Calculated properties

The etch step (*Si)2(*SiF)SiF + HF(g) → (*Si)(*SiF)SiF2 + *SiH (HF breaking the Si-Si back bond; doped with P; P in place of a subsurface Si, two bonds from the site) on Si(100)-2×1 with the dangling bond of every dimer atom saturated by one F (in-plane cell area of 1.18 nm²) was studied in r²SCAN+rVV10 (remark: a state is metallic, and so sensitive to the k-mesh), where its Δμz per cell (TS − initial surface, z pointing out of the surface) equals 0.02 e Å, its Hirshfeld partial charge on the reacting fluorine in the transition state equals -0.07 e and its Hirshfeld partial charge on the reacting hydrogen in the transition state equals 0.08 e.
Within r²SCAN+rVV10, the etch step (*O)SiF3 + PF5(g) → *OPF4 + SiF4(g) (PF5 breaking the last Si-O back bond; once the site has reacted with 2 HF) on (101)-oriented α-cristobalite SiO2 with 4.9 single surface silanol groups per square nanometer (in-plane cell area of 1.63 nm²) is found to have a post-reaction outward dipole of the simulation cell minus that of the pre-reaction surface (any gas-phase product excluded) of 0.06 e Å.